| Crystal | System | Functional | Remark | min. d(O–Hf), adsorbate O to surface Hf [angstrom] | Shortest hydrogen bond (O-H···O), adsorbate H to acceptor [angstrom] | Maximum change in O–H bond length upon adsorption [angstrom] | Maximum adsorption-induced O–O bond length change [angstrom] |
|---|---|---|---|---|---|---|---|
| H2O2 on aminated m-HfO2(001) (3.8 bridging NH2 and 3.8 bridging OH per nm²) | 0.95 intact molecules per nm² | r²SCAN+rVV10 | the surface is metastable, as it has a lower form | 2.42 | 1.67 | 0.036 | 0.016 |